We ran r²SCAN on a Ga atom (bonded to 4 O; 3.63 Å from the defect) at an O vacancy holding one H (charge -1; as H on metal; the missing O was bonded to 2 Ga and 1 Zn; nearest metals Zn at 1.7 Å, Ga at 1.7 Å, Ga at 2.1 Å, Zn at 3.4 Å and Ga at 3.5 Å) in gallium zinc oxide (amorphous, 1 Ga per 1 Zn) (remark: not checked against measurements; a learned potential made the glass; metals trap two of the electrons; without the cell's charged background, about 0.2 eV higher per unit of positive charge; with the core hole its sign may differ) and found that its initial-state ΔBE(Ga 1s) vs. the Ga mean in the defect-free film is 0.22 eV and its initial-state gallium 1s core-electron binding energy minus that of the same atom without the defect is 0.01 eV. We ran r²SCAN on a Ga atom (bonded to 4 O and 1 H; to 4 O without the defect; 1.89 Å from the defect) at interstitial H (charge -1; as H on metal; nearest metals Ga at 1.7 Å, Ga at 1.9 Å, Ga at 2.8 Å, Ga at 3.2 Å and Ga at 3.3 Å) in amorphous Ga<sub>2</sub>O<sub>3</sub> (remark: not checked against measurements; a learned potential made the glass; usually not the lowest form at this charge; without the cell's charged background, about 0.2 eV higher per unit of positive charge; with the core hole its sign may differ) and found that its initial-state ΔBE(Ga 1s) vs. the Ga mean in the defect-free film is -0.19 eV and its initial-state gallium 1s core-electron binding energy minus that of the same atom without the defect is -0.58 eV. When a Ga atom (neighbours O at 1.79, 1.83 and 1.83 Å; H at 1.76 Å; nearest metal Ga at 3.16 Å; 1.76 Å from the defect) at an O vacancy holding one H (charge +1; as H on metal; the missing O was bonded to 3 Ga; nearest metals Ga at 1.8 Å, Ga at 2.0 Å, Ga at 2.5 Å, Ga at 3.4 Å and In at 3.6 Å) in amorphous indium gallium zinc oxide with an atomic ratio of In:Ga:Zn = 1:4:1 is calculated with r²SCAN (remark: not checked against measurements; a learned potential made the glass; without the cell's charged background, about 0.2 eV higher per unit of positive charge; with the core hole its sign may differ), the initial-state ΔBE(Ga 1s) vs. the Ga mean in the defect-free film is 0.50 eV and the initial-state gallium 1s core-electron binding energy minus that of the same atom without the defect is 0.50 eV. We ran r²SCAN on a Ga atom (bonded to 4 O; 3.86 Å from the defect) at an O vacancy holding one H (charge +1; as H on metal; the missing O was bonded to 3 Ga; nearest metals Ga at 1.5 Å, Ga at 1.9 Å, Ga at 3.4 Å, Ga at 3.6 Å and Ga at 3.6 Å) in amorphous In-Ga oxide (In:Ga = 1:5) (remark: not checked against measurements; a learned potential made the glass; includes a lasting rearrangement of the glass; without the cell's charged background, about 0.2 eV higher per unit of positive charge; with the core hole its sign may differ) and found that its initial-state ΔBE(Ga 1s) vs. the Ga mean in the defect-free film is 0.54 eV and its initial-state gallium 1s core-electron binding energy minus that of the same atom without the defect is 0.45 eV. We ran r²SCAN on a Ga atom (bonded to 5 O; 3.14 Å from the defect) at an O vacancy (charge +2; the missing O was bonded to 3 In and 1 Ga; nearest metals In at 2.4 Å, In at 2.4 Å, Ga at 2.5 Å, In at 2.6 Å and Ga at 3.1 Å) in amorphous In-Ga oxide (In:Ga = 1:1) (remark: not checked against measurements; a learned potential made the glass; includes a lasting rearrangement of the glass; without the cell's charged background, about 0.2 eV higher per unit of positive charge; with the core hole its sign may differ) and found that its initial-state ΔBE(Ga 1s) vs. the Ga mean in the defect-free film is 0.10 eV and its initial-state gallium 1s core-electron binding energy minus that of the same atom without the defect is -0.05 eV. We ran r²SCAN on a Ga atom (bonded to 4 O; 3.72 Å from the defect) at interstitial H (charge -1; as H on metal; nearest metals Zn at 1.6 Å, Zn at 1.8 Å, Zn at 3.0 Å, Zn at 3.6 Å and Ga at 3.7 Å) in amorphous indium gallium zinc oxide with an atomic ratio of In:Ga:Zn = 3:1:2 (remark: not checked against measurements; a learned potential made the glass; usually not the lowest form at this charge; includes a lasting rearrangement of the glass; without the cell's charged background, about 0.2 eV higher per unit of positive charge; with the core hole its sign may differ) and found that its initial-state ΔBE(Ga 1s) vs. the Ga mean in the defect-free film is -0.01 eV and its initial-state gallium 1s core-electron binding energy minus that of the same atom without the defect is -0.05 eV. We ran r²SCAN on a Ga atom (bonded to 6 O; 3.76 Å from the defect) at an O vacancy holding two H (charge 0; as two H on metals; the missing O was bonded to 2 In and 1 Ga; nearest metals Ga at 1.9 Å, Ga at 2.7 Å, In at 2.9 Å, Ga at 3.2 Å and In at 3.3 Å) in amorphous In-Ga oxide (In:Ga = 1:2) (remark: not checked against measurements; a learned potential made the glass; with the core hole its sign may differ) and found that its initial-state ΔBE(Ga 1s) vs. the Ga mean in the defect-free film is -0.31 eV and its initial-state gallium 1s core-electron binding energy minus that of the same atom without the defect is -0.18 eV. When a Ga atom (bonded to 4 O; 3.84 Å from the defect) at interstitial H (charge -1; as H on metal; nearest metals Ga at 1.6 Å, Ga at 2.1 Å, Ga at 2.5 Å, Ga at 3.0 Å and Ga at 3.7 Å) in gallium zinc oxide (amorphous, 5 Ga per 1 Zn) is calculated with r²SCAN (remark: not checked against measurements; a learned potential made the glass; usually not the lowest form at this charge; includes a lasting rearrangement of the glass; without the cell's charged background, about 0.2 eV higher per unit of positive charge; with the core hole its sign may differ), the initial-state ΔBE(Ga 1s) vs. the Ga mean in the defect-free film is -0.16 eV and the initial-state gallium 1s core-electron binding energy minus that of the same atom without the defect is 0.02 eV. When a Ga atom (bonded to 4 O; 2.87 Å from the defect) at interstitial H (charge -1; as a hydroxyl; nearest metals In at 2.6 Å, In at 2.7 Å, In at 2.7 Å, In at 2.7 Å and In at 2.7 Å) in amorphous indium gallium zinc oxide with an atomic ratio of In:Ga:Zn = 4:1:1 is calculated with r²SCAN (remark: not checked against measurements; a learned potential made the glass; the structure isn't a minimum in HSE06; it may ionize in a larger cell; metals trap two of the electrons, and in HSE06 such forms are almost never as stable as charge +1; without the cell's charged background, about 0.2 eV higher per unit of positive charge; with the core hole its sign may differ), the initial-state ΔBE(Ga 1s) vs. the Ga mean in the defect-free film is 0.03 eV and the initial-state gallium 1s core-electron binding energy minus that of the same atom without the defect is -0.10 eV. We ran r²SCAN on a Ga atom (with a share of the trapped electrons; neighbours O at 1.87, 1.93, 1.98 and 2.24 Å; nearest metal In at 2.58 Å; 1.64 Å from the defect) at an O vacancy (charge 0; the missing O was bonded to 1 In, 2 Ga and 1 Zn; nearest metals In at 1.6 Å, Ga at 1.6 Å, Ga at 2.7 Å, Zn at 3.1 Å and Ga at 3.2 Å) in amorphous indium gallium zinc oxide with an atomic ratio of In:Ga:Zn = 3:2:1 (remark: not checked against measurements; a learned potential made the glass; the structure isn't a minimum in HSE06; with the core hole its sign may differ) and found that its initial-state ΔBE(Ga 1s) vs. the Ga mean in the defect-free film is -0.05 eV and its initial-state gallium 1s core-electron binding energy minus that of the same atom without the defect is -0.12 eV. When a Ga atom (bonded to 4 O; 2.38 Å from the defect) at interstitial H (charge -1; as H on metal; nearest metals In at 1.8 Å, In at 2.3 Å, Ga at 2.4 Å, Ga at 2.6 Å and Ga at 2.9 Å) in indium gallium oxide (amorphous, 3 In per 1 Ga) is calculated with r²SCAN (remark: not checked against measurements; a learned potential made the glass; it may ionize in a larger cell; usually not the lowest form at this charge; without the cell's charged background, about 0.2 eV higher per unit of positive charge; with the core hole its sign may differ), the initial-state ΔBE(Ga 1s) vs. the Ga mean in the defect-free film is -0.42 eV and the initial-state gallium 1s core-electron binding energy minus that of the same atom without the defect is -0.01 eV.